When rock-salt strontium sulphide(110) (space group Fm-3m, #225) (12.8 Å slab) is calculated with RPBE (remark: doubtful: it includes the strain energy of another functional's geometry), the E_surf is 0.7 J m⁻².
We ran r2SCAN+D3(BJ) on CaSiGe(11-20) (space group R3m, #160) (11.7 Å slab) (remark: doubtful: it includes the strain energy of another functional's geometry) and found that its E_surf is 1.2 J m⁻².
When B5N2P3(010) (space group Imm2, #44) (22.2 Å slab) is calculated with PBE+D3(BJ) (remark: doubtful: it includes the strain energy of another functional's geometry), the E_surf is 2.1 J m⁻².
We ran GGA-PBE on Al2NiPt(110) (space group Pmmm, #47) (4.2 Å slab) and found that its E_surf is 1.3 J m⁻².
We ran LDA on the (001) surface of tetragonal LaC2 (space group I4/mmm) (9.8 Å film) (remark: doubtful: it includes the strain energy of another functional's geometry) and found that its E_surf is 1.1 J m⁻².
We ran GGA-PBE on GaBAs2(11-20) (space group R3m, #160) (3.7 Å slab) and found that its E_surf is 0.3 J m⁻².
When wurtzite cadmium(II) telluride(10-10) (16.1 Å slab) is calculated with bond-order (force field), the E_surf is 0.5 J m⁻².
When the (001) surface of eta-AuSn4 (space group Ccce) (6.6 Å film) is calculated with MACE-MPA-0 (machine-learned potential), the E_surf is 0.4 J m⁻².